Relaxed structures from a DFT study of Mg on Si's site at the perfect screw dislocation in Si (Fd-3m)

They can include metastable forms and reference structures, such as a clean host or a free molecule. Learned potentials proposed many of the starting structures, and made any amorphous part.

The defect in the dipole's cell (MgSi575), relaxed in r2SCAN:
576
Lattice="20.3435 -18.8596 1.9249 19.8426 18.8596 -1.9245 0 0 15.3992" pbc="T T T"
Si 28.89 9.821 -0.952
Si 13.279 8.963 -0.701
Si 26.66 9.07 -0.733
Si 13.277 6.607 -0.633
Si 15.498 9.772 -0.556
Si 24.406 13.011 -0.573
Si 17.765 5.874 -0.466
Si 24.448 5.919 -0.535
Si 19.983 6.681 -0.455
Si 19.972 9.038 -0.495
Si 22.193 9.843 -0.536
Si 15.493 12.131 -0.523
Si 22.184 12.202 -0.483
Si 17.711 12.933 -0.444
Si 17.795 3.52 -0.328
Si 17.684 15.289 -0.31
Si 19.896 16.103 -0.287
Si 15.738 0.361 -0.036
Si 39.022 0.385 0.012
Si 19.823 18.455 -0.042
Si 5.584 0.439 0.083
Si 32.22 0.458 0.136
Si 24.668 -3.502 0.383
Si 13.504 -2.811 0.356
Si 5.479 2.782 0.358
Si 34.54 3.518 0.417
Si 26.903 -2.713 0.525
Si 11.318 -3.699 0.644
Si 29.022 0.595 0.577
Si 32.308 2.77 0.606
Si 7.713 3.503 0.606
Si 11.306 -6.017 0.72
Si 7.708 5.877 0.699
Si 29.141 -6.676 0.823
Si 30.02 6.684 0.856
Si 30.022 9.041 0.926
Si 9.053 -6.68 1.047
Si 9.924 6.645 1.044
Si 9.924 9.008 0.962
Si 31.357 -5.905 1.178
Si 31.333 -3.534 1.248
Si 27.772 6.005 1.171
Si 12.161 9.749 1.186
Si 25.543 9.855 1.235
Si 12.204 2.675 1.344
Si 27.761 3.679 1.255
Si 14.411 5.838 1.336
Si 25.54 12.218 1.301
Si 6.757 -2.664 1.379
Si 16.632 6.643 1.433
Si 23.327 6.705 1.398
Si 16.623 9 1.384
Si 23.318 9.064 1.371
Si 18.844 9.804 1.429
Si 14.371 12.914 1.391
Si 4.537 -3.486 1.502
Si 33.557 -2.792 1.528
Si 25.584 2.783 1.522
Si 14.427 3.481 1.484
Si 21.107 5.902 1.476
Si 18.833 12.16 1.473
Si 21.05 12.967 1.465
Si 10.284 -0.549 1.602
Si 18.921 2.734 1.629
Si 21.134 3.545 1.603
Si 21.02 15.321 1.607
Si 25.606 0.419 1.798
Si 16.789 -0.432 1.944
Si 23.409 -0.388 1.884
Si 33.467 -0.444 1.884
Si 2.175 0.414 1.909
Si 12.405 0.352 1.879
Si 18.998 0.384 1.887
Si 35.694 0.371 1.942
Si 6.669 -0.341 2.028
Si 19.142 -16.123 2.187
Si 21.357 -15.309 2.204
Si 21.29 -3.536 2.198
Si 16.837 -2.783 2.178
Si 23.506 -2.728 2.241
Si 21.341 -12.953 2.333
Si 19.095 -6.693 2.334
Si 21.315 -5.891 2.341
Si 14.623 -3.585 2.285
Si 35.653 2.715 2.287
Si 4.353 3.571 2.284
Si 16.89 -12.201 2.38
Si 23.561 -12.151 2.405
Si 16.881 -9.846 2.426
Si 23.564 -9.793 2.435
Si 19.103 -9.049 2.379
Si 14.634 -5.939 2.418
Si 14.666 -12.988 2.478
Si 25.794 -6.631 2.504
Si 10.151 -2.771 2.511
Si 12.415 -9.081 2.627
Si 25.785 -8.987 2.571
Si 12.418 -6.734 2.631
Si 28.054 -3.5 2.574
Si 31.154 3.555 2.619
Si 28.032 -5.87 2.692
Si 8.81 2.863 2.653
Si 31.15 5.904 2.729
Si 8.704 0.558 2.931
Si 28.891 9.839 2.906
Si 7.931 -5.862 3.038
Si 28.812 0.628 3.011
Si 11.059 5.841 3.037
Si 32.506 -6.761 3.095
Si 28.905 2.938 3.136
Si 26.657 6.733 3.148
Si 26.658 9.087 3.14
Si 7.941 -3.494 3.156
Si 30.259 -2.767 3.208
Si 11.06 3.476 3.178
Si 13.287 6.619 3.223
Si 13.282 8.977 3.154
Si 24.442 5.93 3.32
Si 15.503 9.776 3.294
Si 22.19 9.837 3.311
Si 15.495 12.134 3.325
Si 24.402 13.001 3.266
Si 34.695 -3.585 3.445
Si 24.457 3.572 3.441
Si 17.758 5.867 3.382
Si 19.978 6.675 3.391
Si 19.968 9.032 3.353
Si 22.181 12.195 3.365
Si 17.713 12.937 3.407
Si 3.386 -2.719 3.485
Si 15.568 2.695 3.467
Si 22.248 2.766 3.549
Si 17.785 3.511 3.517
Si 17.687 15.293 3.543
Si 36.91 -2.785 3.558
Si 19.898 16.105 3.568
Si 26.761 -0.341 3.744
Si 3.23 -0.379 3.821
Si 20.119 -0.403 3.831
Si 36.865 -0.432 3.811
Si 15.613 0.354 3.82
Si 22.316 0.414 3.789
Si 39.072 0.384 3.848
Si 19.832 18.455 3.837
Si 13.385 -0.459 3.926
Si 5.398 0.434 3.898
Si 32.512 0.375 3.921
Si 22.484 -16.096 4.103
Si 17.956 -3.566 4.118
Si 20.168 -2.753 4.091
Si 18.03 -15.34 4.15
Si 24.644 -3.488 4.232
Si 13.492 -2.802 4.205
Si 30.413 -0.565 4.197
Si 5.467 2.791 4.208
Si 18.007 -12.982 4.283
Si 24.683 -12.935 4.332
Si 20.227 -12.178 4.269
Si 20.222 -9.82 4.307
Si 22.445 -9.018 4.346
Si 15.759 -6.717 4.331
Si 22.441 -6.658 4.292
Si 17.978 -5.919 4.252
Si 34.522 3.501 4.272
Si 15.762 -9.071 4.367
Si 24.664 -5.853 4.385
Si 26.867 -2.675 4.352
Si 32.301 2.701 4.425
Si 13.545 -12.216 4.451
Si 26.907 -12.156 4.501
Si 13.543 -9.867 4.509
Si 26.91 -9.801 4.512
Si 11.258 -3.521 4.458
Si 7.653 3.679 4.492
Si 11.265 -5.894 4.556
Si 7.667 5.997 4.564
Si 29.149 -6.695 4.681
Si 30.011 6.688 4.713
Si 29.14 -9.053 4.757
Si 9.929 9.013 4.812
Si 30.017 9.043 4.778
Si 9.048 -6.659 4.905
Si 9.921 6.656 4.888
Si 31.401 -6.029 5.004
Si 27.785 5.944 5.041
Si 31.409 -3.706 5.075
Si 27.779 3.59 5.135
Si 12.164 9.75 5.051
Si 25.527 9.88 5.088
Si 6.763 -2.696 5.202
Si 12.216 2.645 5.223
Si 14.412 5.823 5.188
Si 16.624 8.998 5.235
Si 23.311 9.067 5.222
Si 25.526 12.232 5.156
Si 14.38 12.905 5.249
Si 4.54 -3.502 5.342
Si 14.438 3.462 5.341
Si 21.099 5.905 5.325
Si 16.633 6.637 5.286
Si 23.316 6.708 5.25
Si 18.847 9.803 5.28
Si 18.835 12.162 5.325
Si 21.055 12.969 5.317
Si 33.59 -2.811 5.386
Si 25.569 2.795 5.374
Si 8.682 0.527 5.454
Si 18.911 2.736 5.476
Si 21.122 3.549 5.454
Si 21.025 15.327 5.46
Si 25.634 0.443 5.644
Si 33.66 -0.453 5.746
Si 6.559 -0.373 5.736
Si 16.79 -0.433 5.746
Si 23.428 -0.374 5.742
Si 18.983 0.384 5.712
Si 2.192 0.412 5.809
Si 35.824 0.362 5.798
Si 12.305 0.322 5.874
Si 19.161 -16.125 6.035
Si 16.83 -2.782 6.019
Si 21.372 -15.315 6.052
Si 14.618 -3.588 6.131
Si 21.288 -3.532 6.052
Si 23.501 -2.717 6.098
Si 35.673 2.704 6.125
Si 4.353 3.569 6.14
Si 21.351 -12.959 6.182
Si 16.885 -12.205 6.232
Si 19.101 -9.048 6.232
Si 19.094 -6.693 6.187
Si 21.313 -5.888 6.193
Si 14.664 -13.002 6.337
Si 23.57 -12.159 6.256
Si 16.879 -9.848 6.278
Si 23.564 -9.803 6.285
Si 25.785 -6.662 6.347
Si 14.634 -5.941 6.26
Si 25.791 -9.024 6.414
Si 12.409 -6.719 6.435
Si 28.007 -3.519 6.39
Si 8.817 2.749 6.36
Si 12.408 -9.074 6.452
Si 28.011 -5.884 6.533
Si 10.162 -2.88 6.506
Si 31.12 3.496 6.454
Si 31.134 5.865 6.566
Si 30.36 -0.597 6.681
Si 10.267 -0.576 6.78
Si 28.886 9.833 6.756
Si 7.914 -5.857 6.898
Si 30.251 -2.909 6.919
Si 11.041 5.837 6.88
Si 32.512 -6.762 6.977
Si 7.912 -3.493 7.035
Si 28.892 2.804 7.036
Si 11.028 3.471 7
Si 26.64 6.756 6.97
Si 13.284 8.952 7.002
Si 26.649 9.098 6.975
Si 13.28 6.598 7.068
Si 15.5 9.768 7.146
Si 24.407 13.009 7.131
Si 17.767 5.873 7.236
Si 24.434 5.934 7.169
Si 19.986 6.679 7.248
Si 19.972 9.036 7.207
Si 22.194 9.842 7.167
Si 15.494 12.127 7.184
Si 22.183 12.201 7.22
Si 34.709 -3.599 7.305
Si 3.401 -2.723 7.332
Si 15.587 2.703 7.33
Si 24.448 3.578 7.296
Si 17.711 12.932 7.262
Si 36.916 -2.788 7.416
Si 22.238 2.768 7.398
Si 17.798 3.519 7.376
Si 17.679 15.288 7.402
Si 19.892 16.102 7.421
Si 32.381 0.315 7.613
Si 22.275 0.415 7.626
Si 13.578 -0.451 7.746
Si 3.35 -0.38 7.692
Si 20.076 -0.403 7.677
Si 26.614 -0.388 7.653
Si 36.889 -0.439 7.695
Si 15.748 0.362 7.666
Si 39.068 0.385 7.717
Si 19.812 18.452 7.686
Si 5.579 0.437 7.787
Si 28.708 0.575 7.839
Si 20.158 -2.754 7.942
Si 22.484 -16.095 7.965
Si 18.039 -15.337 7.994
Si 17.946 -3.563 7.967
Si 18.013 -12.983 8.129
Si 20.23 -12.18 8.115
Si 22.435 -6.668 8.14
Si 17.967 -5.919 8.102
Si 24.634 -3.512 8.077
Si 13.507 -2.808 8.057
Si 5.478 2.78 8.059
Si 34.517 3.472 8.101
Si 24.686 -12.936 8.192
Si 20.222 -9.825 8.154
Si 15.753 -9.076 8.217
Si 22.442 -9.024 8.193
Si 15.747 -6.72 8.182
Si 24.657 -5.871 8.229
Si 26.85 -2.707 8.208
Si 32.297 2.648 8.23
Si 13.524 -12.22 8.297
Si 11.32 -3.695 8.345
Si 7.712 3.501 8.306
Si 26.901 -12.139 8.4
Si 13.524 -9.856 8.354
Si 26.905 -9.79 8.389
Si 11.306 -6.012 8.422
Si 7.706 5.874 8.399
Si 29.143 -6.692 8.523
Si 29.141 -9.053 8.607
Si 30.014 6.68 8.555
Si 30.021 9.039 8.627
Si 9.922 6.64 8.744
Si 9.922 9.002 8.662
Si 9.052 -6.672 8.751
Si 31.373 -5.962 8.851
Si 31.368 -3.61 8.918
Si 27.752 3.7 8.936
Si 27.761 6.017 8.868
Si 12.16 9.74 8.883
Si 12.205 2.676 9.046
Si 14.411 5.839 9.042
Si 25.543 9.856 8.952
Si 25.541 12.22 9.01
Si 6.756 -2.664 9.081
Si 16.633 6.642 9.136
Si 23.326 6.707 9.109
Si 16.623 8.999 9.088
Si 23.317 9.065 9.077
Si 18.844 9.803 9.132
Si 14.363 12.907 9.097
Si 4.536 -3.488 9.206
Si 33.575 -2.817 9.228
Si 25.573 2.791 9.217
Si 14.428 3.482 9.188
Si 21.108 5.902 9.183
Si 18.831 12.159 9.179
Si 21.049 12.965 9.169
Si 10.286 -0.547 9.303
Si 18.925 2.735 9.337
Si 21.137 3.545 9.317
Si 21.017 15.32 9.312
Si 33.511 -0.467 9.527
Si 25.491 0.429 9.513
Si 23.331 -0.386 9.601
Si 2.167 0.41 9.626
Si 12.408 0.353 9.58
Si 19.003 0.385 9.607
Si 35.716 0.354 9.615
Si 16.793 -0.431 9.655
Si 6.667 -0.341 9.731
Si 19.155 -16.123 9.889
Si 21.364 -15.308 9.906
Si 21.282 -3.542 9.9
Si 16.838 -2.783 9.882
Si 23.492 -2.728 9.944
Si 21.345 -12.954 10.033
Si 19.089 -6.701 10.033
Si 21.307 -5.897 10.041
Si 14.624 -3.585 9.988
Si 35.651 2.7 9.973
Si 4.351 3.567 9.986
Si 16.879 -12.219 10.077
Si 23.562 -12.154 10.105
Si 16.874 -9.86 10.124
Si 23.561 -9.798 10.135
Si 19.096 -9.057 10.079
Si 14.634 -5.939 10.119
Si 14.655 -13.023 10.171
Si 25.785 -6.644 10.198
Si 28.027 -3.521 10.238
Si 10.152 -2.769 10.212
Si 12.414 -9.082 10.327
Si 25.78 -8.996 10.269
Si 12.418 -6.735 10.332
Si 28.755 0.587 10.27
Si 31.154 3.489 10.266
Si 28.019 -5.884 10.381
Si 8.809 2.864 10.354
Si 31.153 5.854 10.403
Si 8.705 0.559 10.631
Si 28.892 9.835 10.606
Si 7.93 -5.859 10.742
Si 11.057 5.843 10.739
Si 32.502 -6.774 10.797
Si 30.251 -2.845 10.808
Si 28.916 2.853 10.759
Si 7.942 -3.492 10.858
Si 11.059 3.478 10.879
Si 13.283 6.627 10.926
Si 26.672 6.708 10.865
Si 13.274 8.989 10.862
Si 26.666 9.07 10.852
Si 24.449 5.925 11.029
Si 15.499 9.777 10.996
Si 22.19 9.837 11.016
Si 15.486 12.134 11.031
Si 24.402 13.001 10.971
Si 17.758 5.867 11.085
Si 19.978 6.675 11.096
Si 19.968 9.031 11.055
Si 22.181 12.194 11.067
Si 17.705 12.938 11.11
Si 34.673 -3.594 11.166
Si 3.384 -2.72 11.189
Si 15.569 2.695 11.171
Si 17.786 3.51 11.222
Si 24.478 3.568 11.153
Si 17.674 15.296 11.248
Si 36.886 -2.789 11.269
Si 22.266 2.762 11.261
Si 19.887 16.105 11.27
Si 30.342 -0.586 11.373
Si 26.804 -0.348 11.352
Si 3.229 -0.381 11.53
Si 36.787 -0.439 11.542
Si 32.452 0.346 11.527
Si 15.613 0.354 11.527
Si 22.334 0.413 11.538
Si 19.809 18.455 11.543
Si 13.385 -0.459 11.629
Si 20.132 -0.401 11.562
Si 5.397 0.434 11.603
Si 39.017 0.375 11.574
Si 22.481 -16.1 11.808
Si 18.023 -15.345 11.845
Si 17.961 -3.567 11.821
Si 20.174 -2.754 11.799
Si 24.656 -3.492 11.923
Si 13.492 -2.802 11.906
Si 5.466 2.792 11.911
Si 18.004 -12.989 11.979
Si 24.68 -12.94 12.033
Si 20.224 -12.182 11.967
Si 20.22 -9.824 12.006
Si 22.442 -9.022 12.045
Si 15.759 -6.722 12.031
Si 22.44 -6.661 11.989
Si 17.978 -5.922 11.953
Si 26.881 -2.677 12.036
Si 34.508 3.486 11.957
Si 13.538 -12.235 12.14
Si 15.759 -9.079 12.065
Si 24.663 -5.858 12.08
Si 32.289 2.673 12.1
Si 26.904 -12.161 12.201
Si 13.54 -9.882 12.204
Si 26.904 -9.808 12.211
Si 11.258 -3.522 12.158
Si 7.653 3.681 12.193
Si 11.265 -5.896 12.256
Si 7.666 5.999 12.265
Si 29.138 -6.703 12.374
Si 30.025 6.661 12.393
Si 29.133 -9.058 12.454
Si 9.925 9.021 12.513
Si 30.021 9.024 12.469
Si 9.049 -6.662 12.606
Si 9.919 6.663 12.589
Si 31.383 -6.022 12.689
Si 27.824 5.861 12.739
Si 31.341 -3.704 12.774
Si 27.851 3.47 12.836
Si 12.152 9.779 12.757
Si 25.532 9.871 12.791
Si 6.765 -2.695 12.902
Si 12.213 2.645 12.923
Si 14.409 5.827 12.888
Si 16.623 8.998 12.935
Si 23.314 9.063 12.924
Si 25.529 12.226 12.858
Si 14.366 12.914 12.95
Si 4.543 -3.502 13.044
Si 14.434 3.465 13.041
Si 21.103 5.903 13.028
Si 16.63 6.638 12.986
Si 23.321 6.705 12.954
Si 18.845 9.804 12.979
Si 18.835 12.162 13.022
Si 21.055 12.97 13.015
Si 33.521 -2.826 13.097
Si 25.615 2.771 13.078
Si 8.684 0.529 13.152
Si 18.918 2.735 13.179
Si 21.131 3.548 13.157
Si 21.027 15.327 13.155
Si 6.564 -0.372 13.436
Si 18.985 0.383 13.426
Si 25.807 0.43 13.355
Si 33.423 -0.472 13.483
Si 16.792 -0.435 13.453
Si 23.545 -0.376 13.463
Si 35.659 0.349 13.534
Si 2.177 0.412 13.512
Si 12.3 0.322 13.573
Si 19.142 -16.132 13.738
Si 16.831 -2.784 13.721
Si 21.358 -15.324 13.753
Si 14.619 -3.591 13.831
Si 21.309 -3.527 13.753
Si 23.533 -2.719 13.8
Si 35.636 2.702 13.829
Si 4.349 3.569 13.841
Si 21.341 -12.968 13.882
Si 16.879 -12.211 13.927
Si 19.101 -9.049 13.931
Si 19.1 -6.692 13.887
Si 21.322 -5.885 13.894
Mg 30.221 -0.481 13.907
Si 14.658 -13.013 14.028
Si 23.561 -12.168 13.956
Si 16.878 -9.852 13.976
Si 23.555 -9.815 13.984
Si 25.771 -6.685 14.041
Si 14.634 -5.945 13.959
Si 12.409 -9.082 14.147
Si 25.779 -9.041 14.114
Si 12.409 -6.726 14.133
Si 28.008 -3.56 14.082
Si 8.818 2.751 14.059
Si 27.985 -5.907 14.226
Si 10.161 -2.881 14.205
Si 31.157 3.51 14.158
Si 31.147 5.875 14.261
Si 10.265 -0.577 14.48
Si 7.915 -5.859 14.597
Si 30.206 -2.905 14.627
Si 11.04 5.841 14.579
Si 32.486 -6.723 14.686
Si 7.912 -3.495 14.734
Si 11.028 3.474 14.7
Si 26.663 6.717 14.654
Si 28.977 2.743 14.807
Si 34.681 -3.589 15.004
Si 3.402 -2.72 15.029
Si 15.585 2.701 15.025
Si 24.472 3.562 14.989
Si 36.893 -2.786 15.117
Si 22.257 2.762 15.095
Si 22.33 0.408 15.318
Si 13.571 -0.453 15.443
Si 3.356 -0.377 15.384
Si 20.111 -0.403 15.375
Si 26.903 -0.38 15.396
Si 36.819 -0.436 15.394
Si 20.168 -2.753 15.639
Si 22.478 -16.095 15.665
Si 18.016 -15.349 15.694
Si 17.953 -3.561 15.665
Si 18.001 -12.989 15.828
Si 20.223 -12.184 15.813
Si 22.445 -6.662 15.842
Si 17.972 -5.917 15.801
Si 24.684 -12.935 15.892
Si 20.221 -9.825 15.854
Si 15.756 -9.073 15.916
Si 22.444 -9.022 15.893
Si 15.751 -6.717 15.881
Si 24.672 -5.865 15.928
Si 13.534 -12.213 15.993
Si 26.901 -12.136 16.101
Si 13.528 -9.851 16.052
Si 26.905 -9.786 16.09
Si 29.142 -9.039 16.31
